DFT results

- Ru [P6_3/mmc], under uniaxial strain perpendicular to (11-20), in-plane lattice parameters fixed: r²SCAN (remark: past the first instability in r2SCAN) d(Ru–Ru) (most elongated Ru–Ru bond, tensile strain ε = 12%) 3.029 Å, d(Ru–Ru) (most elongated Ru–Ru bond, tensile strain ε = 15%) 3.110 Å, d(Ru–Ru) (most elongated Ru–Ru bond, tensile strain ε = 18%) 3.191 Å, d(Ru–Ru) (most elongated Ru–Ru bond, tensile strain ε = 21%) 3.272 Å, d(Ru–Ru) (most elongated Ru–Ru bond, tensile strain ε = 24%) 3.353 Å